The band of the bend of OH bonded to Ru and Si (one mode per cell) at the reacting site before the step O-Ru(C5H5)* + H2O → O-Ru(OH)* + CpH (earlier: RuCp2 binds at O-H and loses Cp as CpH) on α-cristobalite SiO$_2$(101) surface with 4.9 single silanol groups per nm² (1.6 nm² cell) was studied in PBEsol (remark: not checked against measurements; rough, from few k-points), where its IR intensity per cell summed over both in-plane directions equals 370 km/mol.